Simulation summary

[RPBE] C in Fd-3m, -0.8% biaxial strain in the (001) plane: E(ε) − E(0) = 3.267 meV/atom, average in-plane stress (σxx + σyy)/2 (tensile > 0) = -9.415 GPa
[MACE-MPA-0 (machine-learned potential)] SrHgO2 in R-3m, +1.5% biaxial strain in the (0001) plane: E(ε) − E(0) = 2.545 meV/atom, average in-plane stress (σxx + σyy)/2 (tensile > 0) = 1.255 GPa
[PET-OMat-S (machine-learned potential)] hexagonal lithium peroxide, ε_biax = -3% in the (11-20) plane: E(ε) − E(0) = 8.939 meV/atom, average in-plane stress (σxx + σyy)/2 (tensile > 0) = -6.100 GPa
[MACE-MPA-0 (machine-learned potential)] trigonal In2GaN3 in P-3m1, No. 164, +3% biaxial (0001) strain at constant perpendicular cell length: E(ε) − E(0) = 26.49 meV/atom, average in-plane stress (σxx + σyy)/2 (tensile > 0) = 10.99 GPa
[RPBE] antifluorite sodium selenide, ε_biax = -0.5% in the (111) plane: E(ε) − E(0) = 0.172 meV/atom, average in-plane stress (σxx + σyy)/2 (tensile > 0) = -0.213 GPa
[PET-OMat-S (machine-learned potential)] tetragonal InAl2N3 in I-4m2, No. 119, ε_biax = -1.5% in the (001) plane: E(ε) − E(0) = 3.845 meV/atom, average in-plane stress (σxx + σyy)/2 (tensile > 0) = -3.398 GPa
[PBE] rhombohedral antimony in R-3m, No. 166, ε_biax = -1% in the (10-10) plane: E(ε) − E(0) = 1.268 meV/atom, average in-plane stress (σxx + σyy)/2 (tensile > 0) = -0.626 GPa
[PET-OMat-S (machine-learned potential)] O3-lithium cobalt oxide, +2.4% biaxial (0001) strain at constant perpendicular cell length: E(ε) − E(0) = 11.90 meV/atom, average in-plane stress (σxx + σyy)/2 (tensile > 0) = 9.389 GPa
[RPBE+D3] zincblende zinc sulfide in F-43m, No. 216, [001]–[110] shear strain: +6.75%: E(ε) − E(0) = 12.36 meV/atom, shear stress σs = 3.009 GPa
[Tersoff (force field)] zinc-blende GaAs in F-43m, -1.2% biaxial strain in the (001) plane: E(ε) − E(0) = 2.812 meV/atom, average in-plane stress (σxx + σyy)/2 (tensile > 0) = -1.692 GPa
[LDA] GaBAsSb in R3m, +2.4% biaxial strain in the (0001) plane, other dimensions held: E(ε) − E(0) = 14.74 meV/atom, average in-plane stress (σxx + σyy)/2 (tensile > 0) = 4.700 GPa
[optB88-vdW] beta-cristobalite SiO2 in I-42d, -1.5% biaxial strain in the (110) plane: E(ε) − E(0) = 1.794 meV/atom, average in-plane stress (σxx + σyy)/2 (tensile > 0) = -1.316 GPa
[MACE-MPA-0 (machine-learned potential)] cubic AlB3N4 in P-43m, No. 215, [110]–[001] shear strain: +3.38%: E(ε) − E(0) = 6.494 meV/atom, shear stress σs = 8.717 GPa
[SevenNet-0 (machine-learned potential)] rock-salt MgS in Fm-3m, +3% uniaxial strain along [001]: E(ε) − E(0) = 2.924 meV/atom, σ_uniaxial (tensile > 0) = 1.672 GPa
[CHGNet 0.3.0 (machine-learned potential)] delafossite PtCoO2, +4.5% biaxial (0001) strain at constant perpendicular cell length: E(ε) − E(0) = 21.07 meV/atom, average in-plane stress (σxx + σyy)/2 (tensile > 0) = 1.919 GPa
[PET-OMAD-S+D3(BJ) (machine-learned potential)] trigonal GaAl2N3 in P3m1, No. 156, ε_biax = -1% in the (0001) plane: E(ε) − E(0) = 3.103 meV/atom, average in-plane stress (σxx + σyy)/2 (tensile > 0) = -4.766 GPa
[MACE-MPA-0 (machine-learned potential)] tetragonal ordered Sc0.75Al0.25N in I4/mmm, No. 139, ε_biax = -1% in the (001) plane: E(ε) − E(0) = 2.904 meV/atom, average in-plane stress (σxx + σyy)/2 (tensile > 0) = -4.424 GPa
[optB86b-vdW] fcc lithium, ε_biax = +3.6% in the (110) plane (remark: doubtful): E(ε) − E(0) = 3.423 meV/atom
[Stillinger-Weber (force field)] zinc-blende ZnSe in F-43m, +3% biaxial strain in the (110) plane, other dimensions held: E(ε) − E(0) = 19.05 meV/atom, average in-plane stress (σxx + σyy)/2 (tensile > 0) = 4.421 GPa
[PBE] trigonal GaBPSb in P3m1, No. 156, uniaxially strained by -3% along [0001]: E(ε) − E(0) = 12.69 meV/atom, σ_uniaxial (tensile > 0) = -6.931 GPa
[GFN1-xTB (tight binding)] hexagonal ordered Si0.5Ge0.5 in P-6m2, No. 187, ε_biax = +2.4% in the (0001) plane: E(ε) − E(0) = 12.68 meV/atom, average in-plane stress (σxx + σyy)/2 (tensile > 0) = 3.472 GPa
[Tersoff (force field)] cubic zinc oxide in F-43m, No. 216, ε_biax = +1.5% in the (001) plane: E(ε) − E(0) = 2.156 meV/atom, average in-plane stress (σxx + σyy)/2 (tensile > 0) = 1.731 GPa
[PBE] zincblende aluminum phosphide, ε_biax = -2% in the (001) plane: E(ε) − E(0) = 6.984 meV/atom, average in-plane stress (σxx + σyy)/2 (tensile > 0) = -2.704 GPa
[rSCAN] wurtzite AlN in P63mc, -0.75% uniaxial strain along [11-20]: E(ε) − E(0) = 0.681 meV/atom, σ_uniaxial (tensile > 0) = -2.711 GPa
[PET-OMAD-S (machine-learned potential)] rock-salt CsF in Fm-3m, -3% biaxial strain in the (001) plane, other dimensions held: E(ε) − E(0) = 10.29 meV/atom, average in-plane stress (σxx + σyy)/2 (tensile > 0) = -2.306 GPa
[vdW-DF-cx] rocksalt barium sulfide, ε_biax = -2.4% in the (110) plane: E(ε) − E(0) = 10.66 meV/atom, average in-plane stress (σxx + σyy)/2 (tensile > 0) = -2.276 GPa
[PET-OMat-S (machine-learned potential)] half-Heusler ScNiSb in F-43m, +0.5% biaxial strain in the (111) plane: E(ε) − E(0) = 0.633 meV/atom, average in-plane stress (σxx + σyy)/2 (tensile > 0) = 1.043 GPa
[PBEsol] trigonal SrMg2N2 in P-3m1, No. 164, uniaxially strained by -0.8% along [11-20]: E(ε) − E(0) = 0.510 meV/atom, σ_uniaxial (tensile > 0) = -1.369 GPa
[PBEsol] CaC2-I in I4/mmm, +1.5% uniaxial strain along [110]: E(ε) − E(0) = 0.962 meV/atom, σ_uniaxial (tensile > 0) = 1.494 GPa
[PET-MAD-S 1.6 (machine-learned potential)] tetragonal MgZn2O3 in I-4m2, No. 119, ε_biax = -1% in the (100) plane: E(ε) − E(0) = 1.719 meV/atom, average in-plane stress (σxx + σyy)/2 (tensile > 0) = -2.280 GPa
[MACE-MPA-0 (machine-learned potential)] aluminum antimonide, [001]–[110] shear strain: +1.8%: E(ε) − E(0) = 0.980 meV/atom, shear stress σs = 0.586 GPa
[WC] rhombohedral calcium cyanamide in R-3m, No. 166, +1.5% biaxial (0001) strain at constant perpendicular cell length: E(ε) − E(0) = 2.857 meV/atom, average in-plane stress (σxx + σyy)/2 (tensile > 0) = 2.060 GPa